DFT results

## AlNbO4 in P-4m2, at 6 GPa
HSE06@PBE results
calculated energy band gap: 4.31 eV

## ordered Si$_{0.5}$Sn$_{0.5}$ in Pmma
B3LYP results
remark: doubtful: the step to a band edge, which was taken from another method's bands, may not hold here
calculated energy band gap: 0.91 eV

## ordered AlAs$_{0.625}$Sb$_{0.375}$ in Cm, using the Ga$_8$As$_5$Sb$_3$ cell parameters
HSEsol results
calculated energy band gap: 1.29 eV

## titanium dichloride, two-dimensional structure, using the TiS$_2$ cell parameters
r2SCAN meta-GGA results
calculated energy band gap: 0.00 eV

## boron nitride in F$\bar{4}$3m, at 3 GPa
GW (G₀W₀@PBE) results
calculated energy band gap: 6.06 eV
experiment: BN (cubic, F-43m) at ambient pressure: band gap = 6.4 eV

## V3CrO8 in Cmmm, +1.5% biaxial strain in the (001) plane, other dimensions held
DFT (PBEsol) results
calculated energy band gap: 0.00 eV

## NiRu$_3$Al$_3$ in Cm
DFT (PBE) results
calculated energy band gap: 0.00 eV

## TiMo$_3$N$_4$ in P2/m, (001) biaxial strain, ε$_∥$ = +1.6%, ε$_⊥$ = 0
optB88-vdW results
calculated energy band gap: 0.00 eV

## Pd$_6$Ge$_2$Si in P$\bar{6}$, +1.5% equibiaxial strain in (0001)
SCAN results
calculated energy band gap: 0.00 eV

## Bi$_2$Sb$_4$Te$_9$, two-dimensional structure, isotropic in-plane strain of -1%
DFT (PBE) results
calculated energy band gap: 0.79 eV

## ordered Na$_2$Mo$_{0.5}$W$_{0.5}$O$_4$ in F$\bar{4}$3m, ε_[110] = -1.2%, uniaxial
HSE06@PBE results
calculated energy band gap: 6.37 eV

## ordered Hg$_{0.5}$Zn$_{0.5}$Se in P3m1
r2SCAN0 results
calculated energy band gap: 1.18 eV

## ReMoS$_2$Te$_2$ in P3m1, -0.8% equibiaxial strain in (0001)
PBE+D3(BJ) results
calculated energy band gap: 0.00 eV

## CrPCl, sheet, +1% uniaxial strain in its plane, at right angles to a shortest lattice vector
WC results
calculated energy band gap: 0.78 eV

## PbSi$_7$C$_8$ in P3m1, at 16 GPa
DFT-LDA results
calculated energy band gap: 0.00 eV

## Ge3SiO8 in C2/m, -0.8% uniaxial strain along [100]
HSE06 hybrid DFT results
calculated energy band gap: 4.33 eV